When NbW3S2Se6 (space group P3m1) is calculated with DFT-LDA, the calculated bandgap energy is 0.00 eV.

When ordered Mg$_{0.5}$Cd$_{0.5}$SiAs$_{2}$ (space group I$\bar{4}$) is calculated with Hartree-Fock, the average volume per atom is 24.7 Å^3/atom.

We ran HSE06 hybrid DFT on AgBi$_{3}$O$_{6}$ (space group P2/m) (remark: doubtful) and found that its directional harmonic mean hole mass ⟨1/m$_{h}$*⟩⁻¹ is 3.688 m0.

We ran optPBE-vdW on AlS (space group P6$_{3}$/mmc) and found that its frequency of the lowest Γ-point optical mode (negative values denote imaginary frequencies) is 18.52 cm⁻¹.

When chalcopyrite LiAlTe$_{2}$ is calculated with HSEsol, the calculated bandgap energy is 3.03 eV.

When CaInVF$_{6}$ (space group P312) is calculated with r2SCAN meta-GGA, the average volume per atom is 17.7 Å^3/atom.

When PbSWO$_{6}$ (space group P3) (on the lattice of BaSWO6) is calculated with optB88-vdW, the calculated bandgap energy is 2.72 eV.

When BaSrLaTaO$_{6}$ (space group Cm) is calculated with r2SCAN+D3(BJ), the average electronic part of the relative permittivity is 4.221 and the polarization-averaged long-wavelength refractive index is 2.055.